| crystal | space group | system | functional | remark | result |
|---|---|---|---|---|---|
| 2H beta-gallium monoselenide | - | ε_[1$\bar{1}$00] = +0.75%, uniaxial | rVV10 | - | strain energy 0.349 meV atom⁻¹; uniaxial stress σ (positive in tension) 0.577 GPa |
| tetragonal CaZnRuSi$_{2}$ | I$\bar{4}$m2 | - | r²SCAN-L | - | formation energy -0.44 eV atom⁻¹ |
| monoclinic GeCdSn$_{2}$SbAs$_{3}$ | Cm | - | HSE06 | - | computed band gap E$_{g}$ 0.00 eV |
| tetragonal TiCo$_{3}$Ga$_{4}$ | P4/mmm | same cell size and shape as MnCo$_{3}$Ga$_{4}$ | HISS | - | computed band gap E$_{g}$ 0.00 eV |
| hexagonal Ru$_{5}$Pt | P$\bar{6}$2m | - | r2SCAN | - | average DOS within approximately ±0.2 eV of the Fermi level 0.850 states/eV per atom; polarization-averaged intraband plasma energy 5.084 eV; in-plane Drude plasma frequency 4.167 eV; bare c-axis plasma frequency ω$_{p}$,c 6.544 eV; direction-averaged ρλ 9.258 10⁻¹⁶ Ω m²; basal-plane ρλ 13.15 10⁻¹⁶ Ω m² |
| tetragonal W$_{4}$Rh | I4/m | - | PET-OMAD-S (machine-learned potential) | - | formation energy 0.11 eV atom⁻¹ |
| In2Ga4PAs5 | Pmm2 | -1.2% uniaxial strain along [001] | PBEsol | without LO-TO splitting | highest optical phonon frequency at Γ 356 cm-1 |
| cubic ordered RbCd$_{0.5}$Zn$_{0.5}$F$_{3}$ | Fm$\bar{3}$m | - | PBEsol | doubtful | m$_{h}$* (harmonic average over directions) 1.043 m0 |